[r2SCAN+rVV10] 6-atom Co cluster on TiN(111) capped by 1 ML NH occupying the N sites of the following layer (remark: an idealized termination; this method missed its lab check; reactions weren't searched for, so a lower one may exist): ΔE (surface-bond-breaking vs lowest-energy intact configuration) = -3.63 eV
[PBEsol] rhenium cluster (n = 6) on a bare TaN(100) substrate in the distorted cubic phase (remark: a soft, vacancy-free slab, unlike the real crystal; the same calculation in r2SCAN+rVV10 missed its lab check; reactions weren't searched for, so a lower one may exist): ΔE (surface-bond-breaking vs lowest-energy intact configuration) = -1.74 eV
[r2SCAN+rVV10] adsorbed tantalum cluster of 6 atoms on single-layer MoSe₂ (remark: this method missed its lab check; reactions weren't searched for, so a lower one may exist): ΔE (surface-bond-breaking vs lowest-energy intact configuration) = -1.91 eV